Calculated properties

Q: What does B2GP-PLYP-D3(BJ)//ωB97X-D3(BJ) give for the gas-phase dissociative electron attachment e⁻ + n-C3F7OCF=CF2 → CF2OCFCF2 + C2F5⁻ (parent molecule: perfluoro(propyl vinyl ether)) (remark: not checked against measurements)?
A: The thermochemical threshold Eth(0 K) is 1.95 eV.

Task: estimate the r²SCAN-D4//ωB97X-D3(BJ) result for the gas-phase dissociative electron attachment e⁻ + Zr(OiPr)3 → Zr(OiPr)2 + OiPr⁻ (remark: not checked against measurements; a ground state's spin is unsure).
Answer: thermochemical threshold Eth(0 K) 3.46 eV

Task: estimate the B2GP-PLYP-D3(BJ)//ωB97X-D3(BJ) result for the gas-phase dissociative electron attachment e⁻ + CHClBr → CHCl⁻ + Br (remark: not checked against measurements).
Answer: thermochemical threshold Eth(0 K) 1.76 eV

Q: What does PBE0-D3(BJ)//ωB97X-D3(BJ) give for the gas-phase dissociative electron attachment e⁻ + Hhfac → CF3C(OH)CC(O)CF3⁻ + H (parent molecule: hexafluoroacetylacetone (enol)) (remark: not checked against measurements)?
A: The thermochemical threshold Eth(0 K) is 1.75 eV.

Task: estimate the B2GP-PLYP-D3(BJ)//ωB97X-D3(BJ) result for the reaction ZnHBr(g) + e⁻ → ZnBr(g) + H⁻(g) (remark: not checked against measurements).
Answer: thermochemical threshold Eth(0 K) 2.71 eV

Task: estimate the PBE0-D3(BJ)//ωB97X-D3(BJ) result for the appearance of Cl⁺ from gaseous IrCl(PF3)2 under electron impact (co-products: Ir(PF3)2 + 2 e⁻) (remark: not checked against measurements).
Answer: thermochemical threshold Eth(0 K) 17.42 eV

Task: estimate the ωB97M-V//ωB97X-D3(BJ) result for the gas-phase ion-pair formation e⁻ + Mg(NH2)(OtBu) → Mg(OtBu)⁺ (rearranged) + NH2⁻ + e⁻ (remark: not checked against measurements).
Answer: thermochemical threshold Eth(0 K) 9.94 eV

Task: estimate the r²SCAN-D4//ωB97X-D3(BJ) result for the appearance of Br⁺ from gaseous CoCl2Br under electron impact (co-products: CoCl2 + 2 e⁻) (remark: not checked against measurements).
Answer: thermochemical threshold Eth(0 K) 13.84 eV

Q: What does ωB97M-V//ωB97X-D3(BJ) give for the MoS⁺ + Cl + 2e⁻ channel in electron ionization of gaseous MoSCl (remark: not checked against measurements)?
A: The thermochemical threshold Eth(0 K) is 11.79 eV.

Q: What does r²SCAN-D4//ωB97X-D3(BJ) give for the gas-phase dissociative ionization e⁻ + MoHF → MoH + F⁺ + 2 e⁻ (remark: not checked against measurements)?
A: The thermochemical threshold Eth(0 K) is 22.58 eV.

Q: What does ωB97M-V//ωB97X-D3(BJ) give for the gas-phase ion-pair formation e⁻ + AuMe3(PMe3) → AuMe3⁻ + PMe3⁺ + e⁻ (remark: not checked against measurements)?
A: The thermochemical threshold Eth(0 K) is 8.38 eV.

Q: What does PBE0-D3(BJ)//ωB97X-D3(BJ) give for the reaction CF2BrI(g) + e⁻ → CFBrI(g) + F⁻(g) (remark: not checked against measurements)?
A: The thermochemical threshold Eth(0 K) is 1.41 eV.

Q: What does PBE0-D3(BJ)//ωB97X-D3(BJ) give for the gas-phase ion-pair formation e⁻ + InMe(NCO) → In(NCO)⁻ + CH3⁺ + e⁻ (remark: not checked against measurements)?
A: The thermochemical threshold Eth(0 K) is 10.00 eV.

Q: What does B2GP-PLYP-D3(BJ)//ωB97X-D3(BJ) give for the reaction CF3CH2OH(g) + e⁻ → CF3CHOH⁻(g, rearranged) + H(g) (parent molecule: 2,2,2-trifluoroethanol) (remark: not checked against measurements)?
A: The thermochemical threshold Eth(0 K) is 1.57 eV.

Task: estimate the CCSD(T)//ωB97X-D3(BJ) result for the gas-phase dissociative ionization e⁻ + SiH(OH)2 → Si(OH)2⁺ + H + 2 e⁻ (remark: not checked against measurements).
Answer: thermochemical threshold Eth(0 K) 10.84 eV

Task: estimate the r²SCAN-D4//ωB97X-D3(BJ) result for gas-phase HfCl(OH)2⁺ production via e⁻ + HfCl(OH)3 → HfCl(OH)2⁺ + OH + 2e⁻ (remark: not checked against measurements).
Answer: thermochemical threshold Eth(0 K) 12.48 eV